Calculated properties

We ran scalar-relativistic r²SCAN on the isolated neutral Ar–Rb diatomic system (lowest electronic state found, interaction energy divided by the bare nuclear Coulomb repulsion) (remark: not checked against measurements) and found that its V(r)/[Z₁Z₂e²/(4πε₀r)] at a separation of 1.1 Å is 0.0111, its V(r)/[Z₁Z₂e²/(4πε₀r)] at a separation of 1.2 Å is 0.00862, its V(r)/[Z₁Z₂e²/(4πε₀r)] at a separation of 1.3 Å is 0.00680, its V(r)/[Z₁Z₂e²/(4πε₀r)] at a separation of 1.4 Å is 0.00540, its V(r)/[Z₁Z₂e²/(4πε₀r)] at a separation of 1.5 Å is 0.00425 and its V(r)/[Z₁Z₂e²/(4πε₀r)] at a separation of 1.6 Å is 0.00333.

We ran PBE0-D3(BJ)//ωB97X-D3(BJ) on the gas-phase dissociative electron attachment e⁻ + RhCp(CO)(NMe3) → Rh(CO)(NMe3) + Cp⁻ (remark: not checked against measurements) and found that its thermochemical threshold at 0 K is 1.23 eV.